G0W0@r²SCAN, before the exciton predicts that Cs2 H6 In1 Na1 (space group R-3m, rhombohedral) has a theoretical G0W0 band gap without excitonic effects of 3.67 eV.